Relaxed structures from a DFT study of Ar on Ir's site at the 1/2⟨110⟩ 60° dislocation in Ir (Fm-3m)

They can include metastable forms and reference structures, such as a clean host or a free molecule. Learned potentials proposed many of the starting structures, and made any amorphous part.

The defect in the dipole's cell (ArIr629), relaxed in PBEsol with the first 423 atoms held:
630
Lattice="41.2196 0 -0.6772 1.2199 26.5685 0.7014 0 0 8.1259" pbc="T T T"
Ir 24.336 1.26 -0.314
Ir 26.027 3.374 -0.24
Ir 32.51 5.323 -0.163
Ir 27.737 5.492 -0.171
Ir 22.82 5.698 -0.175
Ir 37.247 5.254 -0.142
Ir 34.148 7.5 -0.118
Ir 38.822 7.468 -0.115
Ir 29.502 7.641 -0.119
Ir 24.94 7.872 -0.109
Ir 20.484 8.04 -0.073
Ir 35.735 9.694 -0.085
Ir 40.367 9.702 -0.11
Ir 31.114 9.81 -0.072
Ir 26.536 10.019 -0.053
Ir 16.011 7.983 0.024
Ir 21.998 10.23 -0.01
Ir 28.119 12.183 -0.007
Ir 23.564 12.403 0.025
Ir 17.475 10.246 0.074
Ir 19.005 12.484 0.07
Ir 25.146 14.57 0.064
Ir 15.953 14.682 0.139
Ir 20.551 14.695 0.09
Ir 26.728 16.74 0.107
Ir 22.118 16.889 0.12
Ir 12.946 10.178 0.213
Ir 14.444 12.432 0.158
Ir 11.351 14.57 0.23
Ir 23.715 19.074 0.159
Ir 25.382 21.24 0.206
Ir 11.497 7.925 0.259
Ir 9.859 12.287 0.304
Ir 23.893 25.694 0.313
Ir 8.376 9.992 0.387
Ir 5.27 12.09 0.448
Ir 6.76 14.384 0.36
Ir 2.274 7.549 0.544
Ir 6.922 7.704 0.468
Ir 3.773 9.811 0.503
Ir 3.997 3.19 0.607
Ir 0.762 5.301 0.563
Ir 5.506 5.436 0.586
Ir 7.292 1.122 0.678
Ir 8.803 3.365 0.669
Ir 10.305 5.602 0.677
Ir 12.145 1.304 0.775
Ir 17.028 1.386 0.948
Ir 13.699 3.519 0.879
Ir 21.9 1.357 1.022
Ir 18.641 3.585 1.041
Ir 26.766 1.15 1.052
Ir 28.447 3.265 1.122
Ir 23.597 3.489 1.104
Ir 15.245 5.711 1.092
Ir 34.88 5.274 1.2
Ir 39.614 5.263 1.228
Ir 30.131 5.398 1.186
Ir 25.317 5.599 1.183
Ir 20.22 5.746 1.175
Ir 36.484 7.469 1.239
Ir 41.159 7.496 1.235
Ir 31.819 7.558 1.235
Ir 27.206 7.746 1.238
Ir 18.258 8.008 1.315
Ir 22.705 7.995 1.259
Ir 33.421 9.737 1.276
Ir 38.051 9.682 1.26
Ir 28.818 9.905 1.289
Ir 24.265 10.141 1.319
Ir 30.401 12.073 1.334
Ir 19.733 10.259 1.379
Ir 25.842 12.299 1.363
Ir 21.284 12.469 1.398
Ir 27.432 14.466 1.405
Ir 22.851 14.649 1.43
Ir 6.988 25.452 1.382
Ir 13.752 7.978 1.495
Ir 15.216 10.219 1.49
Ir 16.726 12.467 1.462
Ir 13.652 14.636 1.533
Ir 18.251 14.704 1.465
Ir 24.428 16.827 1.468
Ir 15.171 16.891 1.512
Ir 19.802 16.921 1.481
Ir 12.038 19.034 1.535
Ir 26.037 19 1.513
Ir 16.707 19.131 1.51
Ir 21.382 19.122 1.511
Ir 8.789 21.141 1.481
Ir 13.537 21.285 1.504
Ir 18.272 21.353 1.531
Ir 10.291 23.387 1.456
Ir 15.081 23.522 1.514
Ir 11.82 25.629 1.454
Ir 12.154 12.372 1.579
Ir 9.054 14.484 1.645
Ir 10.546 16.768 1.584
Ir 7.398 18.868 1.626
Ir 23.007 21.306 1.554
Ir 24.653 23.467 1.613
Ir 19.867 23.557 1.579
Ir 16.652 25.742 1.564
Ir 21.483 25.749 1.647
Ir 9.222 7.81 1.74
Ir 10.664 10.097 1.656
Ir 7.565 12.187 1.735
Ir 26.309 25.604 1.682
Ir 6.079 9.893 1.807
Ir 1.602 3.119 1.934
Ir 3.131 5.362 1.928
Ir 4.603 7.618 1.871
Ir 1.461 9.747 1.895
Ir 2.972 12.011 1.86
Ir 4.875 1.031 1.997
Ir 6.399 3.274 1.99
Ir 7.892 5.521 1.958
Ir 9.719 1.218 2.072
Ir 11.224 3.461 2.081
Ir 14.583 1.353 2.225
Ir 19.468 1.397 2.347
Ir 16.165 3.555 2.34
Ir 12.782 5.647 2.277
Ir 24.336 1.26 2.395
Ir 21.138 3.581 2.435
Ir 26.027 3.374 2.469
Ir 32.51 5.323 2.546
Ir 27.737 5.492 2.538
Ir 17.706 5.741 2.507
Ir 22.82 5.698 2.534
Ir 37.247 5.254 2.567
Ir 34.148 7.5 2.59
Ir 38.822 7.468 2.594
Ir 29.502 7.641 2.589
Ir 24.94 7.872 2.6
Ir 20.484 8.04 2.636
Ir 35.735 9.694 2.624
Ir 40.367 9.702 2.598
Ir 31.114 9.81 2.636
Ir 16.011 7.983 2.732
Ir 26.536 10.019 2.656
Ir 21.998 10.23 2.698
Ir 28.119 12.183 2.702
Ir 23.564 12.403 2.733
Ir 17.475 10.246 2.783
Ir 19.005 12.484 2.778
Ir 25.146 14.57 2.772
Ir 15.953 14.682 2.848
Ir 20.551 14.695 2.799
Ir 26.728 16.74 2.816
Ir 17.486 16.921 2.847
Ir 22.118 16.889 2.828
Ir 11.166 21.22 2.848
Ir 7.888 23.301 2.78
Ir 12.688 23.464 2.837
Ir 9.407 25.544 2.772
Ir 12.946 10.178 2.922
Ir 14.444 12.432 2.867
Ir 11.351 14.57 2.938
Ir 12.857 16.839 2.896
Ir 9.711 18.96 2.923
Ir 14.371 19.093 2.871
Ir 19.045 19.142 2.863
Ir 23.715 19.074 2.867
Ir 25.382 21.24 2.915
Ir 15.905 21.333 2.87
Ir 20.639 21.343 2.898
Ir 17.475 23.554 2.904
Ir 14.233 25.7 2.857
Ir 11.497 7.925 2.968
Ir 9.859 12.287 3.013
Ir 8.244 16.68 2.993
Ir 22.258 23.529 2.953
Ir 23.893 25.694 3.022
Ir 19.07 25.762 2.969
Ir 8.376 9.992 3.096
Ir 6.76 14.384 3.069
Ir 6.922 7.704 3.177
Ir 3.773 9.811 3.212
Ir 5.27 12.09 3.156
Ir 3.997 3.19 3.316
Ir 0.762 5.301 3.272
Ir 5.506 5.436 3.295
Ir 2.274 7.549 3.253
Ir 7.292 1.122 3.386
Ir 8.803 3.365 3.377
Ir 10.305 5.602 3.386
Ir 12.145 1.304 3.484
Ir 13.699 3.519 3.587
Ir 17.028 1.386 3.657
Ir 21.9 1.357 3.731
Ir 18.641 3.585 3.749
Ir 26.766 1.15 3.761
Ir 28.447 3.265 3.831
Ir 23.597 3.489 3.813
Ir 15.245 5.711 3.801
Ir 34.88 5.274 3.908
Ir 39.614 5.263 3.937
Ir 30.131 5.398 3.894
Ir 25.317 5.599 3.892
Ir 20.22 5.746 3.883
Ir 36.484 7.469 3.947
Ir 41.159 7.496 3.944
Ir 31.819 7.558 3.943
Ir 27.206 7.746 3.947
Ir 18.258 8.008 4.023
Ir 22.705 7.995 3.968
Ir 33.421 9.737 3.985
Ir 38.051 9.682 3.968
Ir 28.818 9.905 3.998
Ir 24.265 10.141 4.028
Ir 30.401 12.073 4.043
Ir 19.733 10.259 4.088
Ir 25.842 12.299 4.071
Ir 21.284 12.469 4.106
Ir 27.432 14.466 4.114
Ir 22.851 14.649 4.139
Ir 6.988 25.452 4.091
Ir 13.752 7.978 4.203
Ir 15.216 10.219 4.199
Ir 16.726 12.467 4.17
Ir 13.652 14.636 4.241
Ir 18.251 14.704 4.174
Ir 24.428 16.827 4.177
Ir 15.171 16.891 4.221
Ir 19.802 16.921 4.19
Ir 12.038 19.034 4.244
Ir 26.037 19 4.222
Ir 16.707 19.132 4.218
Ir 21.382 19.122 4.219
Ir 8.789 21.141 4.19
Ir 13.537 21.285 4.213
Ir 18.272 21.353 4.239
Ir 10.291 23.387 4.164
Ir 15.081 23.522 4.222
Ir 11.82 25.629 4.163
Ir 12.154 12.372 4.288
Ir 10.546 16.768 4.292
Ir 7.398 18.868 4.335
Ir 23.007 21.306 4.263
Ir 24.653 23.467 4.322
Ir 19.867 23.557 4.287
Ir 16.652 25.742 4.273
Ir 9.222 7.81 4.449
Ir 10.664 10.097 4.365
Ir 7.565 12.187 4.444
Ir 9.054 14.484 4.353
Ir 26.309 25.604 4.39
Ir 21.483 25.749 4.355
Ir 6.079 9.893 4.516
Ir 1.602 3.119 4.642
Ir 3.131 5.362 4.637
Ir 4.603 7.618 4.579
Ir 1.461 9.747 4.604
Ir 2.972 12.011 4.569
Ir 4.875 1.031 4.705
Ir 6.399 3.274 4.699
Ir 7.892 5.521 4.667
Ir 9.719 1.218 4.78
Ir 11.224 3.461 4.79
Ir 14.583 1.353 4.933
Ir 16.165 3.555 5.048
Ir 12.782 5.647 4.985
Ir 24.336 1.26 5.103
Ir 19.468 1.397 5.056
Ir 21.138 3.581 5.144
Ir 26.027 3.374 5.178
Ir 27.737 5.492 5.246
Ir 17.706 5.741 5.216
Ir 22.82 5.698 5.243
Ir 32.51 5.323 5.254
Ir 37.247 5.254 5.275
Ir 34.148 7.5 5.299
Ir 38.822 7.468 5.302
Ir 29.502 7.641 5.298
Ir 24.94 7.872 5.308
Ir 20.484 8.04 5.344
Ir 35.735 9.694 5.333
Ir 40.367 9.702 5.307
Ir 31.114 9.81 5.345
Ir 16.011 7.983 5.441
Ir 26.536 10.019 5.365
Ir 21.998 10.23 5.407
Ir 28.119 12.183 5.411
Ir 23.564 12.403 5.442
Ir 17.475 10.246 5.492
Ir 19.005 12.484 5.487
Ir 25.146 14.57 5.481
Ir 20.551 14.695 5.508
Ir 26.728 16.74 5.525
Ir 22.118 16.889 5.537
Ir 7.888 23.301 5.489
Ir 12.688 23.464 5.546
Ir 9.407 25.544 5.481
Ir 12.946 10.178 5.63
Ir 14.444 12.432 5.576
Ir 11.351 14.57 5.647
Ir 15.953 14.682 5.556
Ir 12.857 16.839 5.605
Ir 17.486 16.921 5.556
Ir 9.711 18.96 5.631
Ir 14.371 19.093 5.58
Ir 19.045 19.142 5.572
Ir 23.715 19.074 5.576
Ir 11.166 21.22 5.557
Ir 25.382 21.24 5.623
Ir 15.905 21.333 5.579
Ir 20.639 21.343 5.607
Ir 17.475 23.554 5.613
Ir 14.233 25.7 5.565
Ir 11.497 7.925 5.676
Ir 9.859 12.287 5.722
Ir 8.244 16.68 5.702
Ir 22.258 23.529 5.662
Ir 23.893 25.694 5.73
Ir 19.07 25.762 5.678
Ir 8.376 9.992 5.804
Ir 6.76 14.384 5.778
Ir 6.922 7.704 5.885
Ir 3.773 9.811 5.921
Ir 5.27 12.09 5.865
Ir 3.997 3.19 6.024
Ir 0.762 5.301 5.981
Ir 5.506 5.436 6.003
Ir 2.274 7.549 5.961
Ir 7.292 1.122 6.095
Ir 8.803 3.365 6.086
Ir 10.305 5.602 6.094
Ir 12.145 1.304 6.192
Ir 13.699 3.519 6.296
Ir 17.028 1.386 6.366
Ir 21.9 1.357 6.439
Ir 26.766 1.15 6.47
Ir 28.447 3.265 6.539
Ir 23.597 3.489 6.521
Ir 18.641 3.585 6.458
Ir 15.245 5.711 6.509
Ir 34.88 5.274 6.617
Ir 39.614 5.263 6.645
Ir 30.131 5.398 6.603
Ir 25.317 5.599 6.6
Ir 20.22 5.746 6.592
Ir 36.484 7.469 6.656
Ir 41.159 7.496 6.652
Ir 31.819 7.558 6.652
Ir 27.206 7.746 6.655
Ir 18.258 8.008 6.732
Ir 22.705 7.995 6.677
Ir 33.421 9.737 6.694
Ir 38.051 9.682 6.677
Ir 28.818 9.905 6.707
Ir 24.265 10.141 6.737
Ir 19.733 10.259 6.796
Ir 30.401 12.073 6.752
Ir 25.842 12.299 6.78
Ir 21.284 12.469 6.815
Ir 27.432 14.466 6.823
Ir 22.851 14.649 6.848
Ir 6.988 25.452 6.799
Ir 13.752 7.978 6.912
Ir 15.216 10.219 6.908
Ir 16.726 12.467 6.879
Ir 18.251 14.704 6.882
Ir 24.428 16.827 6.886
Ir 15.171 16.891 6.929
Ir 19.802 16.921 6.899
Ir 26.037 19 6.931
Ir 16.707 19.132 6.927
Ir 21.382 19.122 6.928
Ir 8.789 21.141 6.899
Ir 13.537 21.285 6.922
Ir 18.272 21.353 6.948
Ir 10.291 23.387 6.873
Ir 15.081 23.522 6.931
Ir 11.82 25.629 6.871
Ir 12.154 12.372 6.997
Ir 13.652 14.636 6.95
Ir 10.546 16.768 7.001
Ir 7.398 18.868 7.043
Ir 12.038 19.034 6.952
Ir 23.007 21.306 6.971
Ir 24.653 23.467 7.03
Ir 19.867 23.557 6.996
Ir 16.652 25.742 6.982
Ir 10.664 10.097 7.074
Ir 9.054 14.484 7.062
Ir 26.309 25.604 7.099
Ir 21.483 25.749 7.064
Ir 9.222 7.81 7.158
Ir 6.079 9.893 7.224
Ir 7.565 12.187 7.153
Ir 3.131 5.362 7.346
Ir 4.603 7.618 7.288
Ir 1.461 9.747 7.313
Ir 2.972 12.011 7.277
Ir 4.875 1.031 7.414
Ir 1.602 3.119 7.351
Ir 6.399 3.274 7.407
Ir 7.892 5.521 7.376
Ir 9.719 1.218 7.489
Ir 11.224 3.461 7.498
Ir 14.583 1.353 7.642
Ir 12.782 5.647 7.694
Ir 19.468 1.397 7.765
Ir 16.165 3.555 7.757
Ir 21.138 3.581 7.852
Ir 17.706 5.741 7.925
Ir 7.888 23.301 8.198
Ir 9.407 25.544 8.19
Ir 12.857 16.839 8.313
Ir 17.486 16.921 8.265
Ir 9.711 18.96 8.34
Ir 14.371 19.093 8.289
Ir 19.045 19.142 8.28
Ir 11.166 21.22 8.266
Ir 15.905 21.333 8.287
Ir 20.639 21.343 8.316
Ir 12.688 23.464 8.254
Ir 17.475 23.554 8.321
Ir 14.233 25.7 8.274
Ir 8.244 16.68 8.411
Ir 22.258 23.529 8.371
Ir 19.07 25.762 8.387
Ir 29.183 1.051 -0.291
Ir 38.838 0.838 -0.169
Ir 34.015 0.872 -0.248
Ir 35.645 3.05 -0.183
Ir 30.854 3.174 -0.221
Ir 40.425 3.065 -0.125
Ir 37.292 11.891 -0.067
Ir 38.832 14.101 -0.063
Ir 40.35 16.354 -0.081
Ir 41.814 18.603 -0.088
Ir 32.69 11.985 -0.033
Ir 34.268 14.156 -0.004
Ir 29.711 14.356 0.035
Ir 35.828 16.321 0.022
Ir 31.3 16.528 0.078
Ir 37.364 18.474 0.061
Ir 32.915 18.697 0.133
Ir 28.348 18.903 0.155
Ir 34.77 20.813 0.233
Ir 30.104 21.057 0.212
Ir 40.377 20.886 0.333
Ir 31.854 23.187 0.282
Ir 27.042 23.383 0.268
Ir 28.721 25.505 0.339
Ir 3.67 16.475 0.433
Ir 36.699 23.049 0.426
Ir 33.565 25.291 0.376
Ir 0.673 11.948 0.549
Ir 2.178 14.206 0.509
Ir 41.836 23.081 0.538
Ir 38.445 25.176 0.454
Ir 2.466 0.957 0.608
Ir 36.429 0.828 1.14
Ir 31.601 0.952 1.079
Ir 33.251 3.099 1.149
Ir 38.031 3.04 1.197
Ir 41.11 14.147 1.247
Ir 34.989 11.923 1.306
Ir 39.595 11.899 1.262
Ir 36.55 14.101 1.325
Ir 38.097 16.306 1.326
Ir 2.151 25.294 1.29
Ir 31.989 14.249 1.37
Ir 33.567 16.413 1.407
Ir 29.019 16.636 1.449
Ir 39.558 18.647 1.358
Ir 3.99 20.989 1.352
Ir 5.488 23.213 1.397
Ir 35.143 18.556 1.455
Ir 30.639 18.796 1.497
Ir 32.458 20.95 1.588
Ir 27.729 21.153 1.565
Ir 29.435 23.286 1.631
Ir 5.952 16.579 1.707
Ir 37.818 20.857 1.659
Ir 34.265 23.042 1.668
Ir 31.138 25.404 1.705
Ir 4.47 14.285 1.788
Ir 2.845 18.651 1.827
Ir 39.349 23.015 1.761
Ir 35.998 25.213 1.776
Ir 0.049 0.89 1.919
Ir 1.393 16.402 1.871
Ir 40.924 25.233 1.891
Ir 29.181 1.053 2.418
Ir 38.85 0.845 2.541
Ir 34.022 0.855 2.461
Ir 35.641 3.049 2.525
Ir 30.855 3.172 2.487
Ir 1.553 20.938 2.521
Ir 40.427 3.069 2.584
Ir 37.293 11.893 2.641
Ir 38.83 14.12 2.645
Ir 40.35 16.368 2.619
Ir 41.82 18.596 2.614
Ir 32.691 11.985 2.675
Ir 34.265 14.159 2.706
Ir 29.713 14.36 2.744
Ir 35.832 16.325 2.73
Ir 3.063 23.137 2.678
Ir 4.568 25.365 2.701
Ir 31.299 16.523 2.786
Ir 37.349 18.52 2.759
Ir 32.898 18.671 2.835
Ir 6.404 21.056 2.811
Ir 28.354 18.906 2.863
Ir 35.265 20.872 2.911
Ir 30.109 21.057 2.918
Ir 40.314 20.881 3.022
Ir 31.853 23.184 2.993
Ir 27.044 23.384 2.978
Ir 28.721 25.507 3.047
Ir 3.67 16.475 3.142
Ir 5.109 18.758 3.07
Ir 36.888 22.984 3.081
Ir 33.557 25.3 3.079
Ir 2.178 14.204 3.216
Ir 41.825 23.07 3.244
Ir 38.485 25.195 3.17
Ir 2.464 0.955 3.317
Ir 0.675 11.945 3.257
Ir 36.433 0.83 3.847
Ir 31.602 0.952 3.791
Ir 38.034 3.042 3.907
Ir 33.25 3.1 3.857
Ir 34.989 11.922 4.014
Ir 39.595 11.9 3.968
Ir 36.549 14.1 4.036
Ir 41.109 14.15 3.953
Ir 38.101 16.303 4.029
Ir 2.139 25.288 4
Ir 31.988 14.249 4.082
Ir 33.566 16.412 4.117
Ir 39.564 18.63 4.1
Ir 3.967 20.993 4.054
Ir 5.494 23.211 4.103
Ir 29.021 16.637 4.158
Ir 35.129 18.569 4.165
Ir 30.642 18.797 4.21
Ir 37.819 20.779 4.232
Ir 32.469 20.95 4.244
Ir 27.729 21.152 4.272
Ir 34.307 23.061 4.348
Ir 29.435 23.286 4.339
Ir 5.953 16.578 4.415
Ir 31.137 25.404 4.411
Ir 4.47 14.285 4.497
Ir 2.849 18.648 4.535
Ir 39.29 22.984 4.526
Ir 36.008 25.213 4.466
Ir 0.043 0.886 4.625
Ir 1.395 16.397 4.577
Ir 40.905 25.223 4.592
Ir 29.182 1.051 5.128
Ir 38.837 0.837 5.249
Ir 34.015 0.875 5.167
Ir 35.645 3.05 5.232
Ir 30.853 3.174 5.196
Ir 1.561 20.933 5.226
Ir 40.425 3.065 5.294
Ir 37.292 11.89 5.35
Ir 40.35 16.353 5.327
Ir 41.826 18.584 5.315
Ir 32.69 11.983 5.383
Ir 38.832 14.101 5.355
Ir 34.264 14.152 5.416
Ir 35.825 16.324 5.436
Ir 37.354 18.459 5.432
Ir 3.071 23.136 5.392
Ir 4.569 25.365 5.408
Ir 29.711 14.356 5.454
Ir 31.3 16.53 5.494
Ir 6.404 21.055 5.518
Ir 32.915 18.699 5.55
Ir 28.35 18.904 5.571
Ir 34.776 20.809 5.606
Ir 30.106 21.057 5.623
Ir 40.356 20.85 5.717
Ir 36.715 23.046 5.74
Ir 31.856 23.188 5.697
Ir 27.039 23.383 5.687
Ir 5.108 18.756 5.779
Ir 33.564 25.291 5.783
Ir 28.72 25.505 5.756
Ir 2.178 14.205 5.924
Ir 3.67 16.475 5.852
Ir 41.831 23.069 5.938
Ir 38.451 25.17 5.882
Ir 2.464 0.955 6.026
Ir 0.673 11.948 5.966
Ir 31.603 0.949 6.496
Ir 36.423 0.827 6.557
Ir 38.032 3.041 6.615
Ir 33.255 3.093 6.566
Ir 34.989 11.921 6.723
Ir 39.594 11.9 6.678
Ir 36.55 14.105 6.743
Ir 41.111 14.147 6.664
Ir 38.099 16.321 6.742
Ir 2.151 25.29 6.705
Ir 31.988 14.25 6.789
Ir 33.561 16.407 6.825
Ir 39.586 18.574 6.776
Ir 3.991 20.988 6.767
Ir 5.491 23.213 6.811
Ir 29.022 16.639 6.867
Ir 35.161 18.562 6.875
Ir 30.642 18.8 6.917
Ar 37.52 20.887 7.013
Ir 32.464 20.968 6.978
Ir 27.752 21.154 6.981
Ir 29.45 23.288 7.047
Ir 5.953 16.579 7.124
Ir 34.339 23.067 7.073
Ir 31.139 25.404 7.121
Ir 4.469 14.285 7.206
Ir 2.843 18.654 7.247
Ir 39.456 23.051 7.223
Ir 36.004 25.211 7.184
Ir 0.039 0.882 7.333
Ir 1.394 16.398 7.289
Ir 40.946 25.243 7.305
Ir 1.547 20.937 7.93
Ir 3.072 23.132 8.098
Ir 4.571 25.365 8.117
Ir 6.403 21.056 8.227
Ir 5.107 18.758 8.488
